Crystal & Functional & Shortest interatomic distance across the interface [Å] & Interface dipole Δ [eV] \\
\hline
Fm-3m Ag(111) on R-3c GaF3(0001), fit 2 & r2SCAN+rVV10 & 2.28 & -2.77 \\
PtGe(101) on top of rhombohedral Al2O3(01-12) & r2SCAN+rVV10 & 1.96 & 0.669 \\